Calculated properties

## AlN, S_{N}–Ge_{Al} complex, charge -1, spin 1/2, about Cs symmetry, nucleus: N with 4 Al at 1.86 to 1.92 Å, 3.11 Å from the atom with the most spin, mean of 2 alike
r2SCAN on HSE06 geometries results
e²Qq/h (¹⁴N): 0.27 MHz
net unpaired spin inside the atomic Voronoi polyhedron: 0.021 electrons